DFT results

At the r2SCAN+rVV10 level, rhombohedral YOF(0001) on a 1L WS2 substrate (remark: an idealized interface; this method failed its lab check) shows an inverse interfacial capacitance density including ionic relaxation of 11.0 m²/F and a ΔEOT in the static (relaxed-ion) limit of 3.8 Å.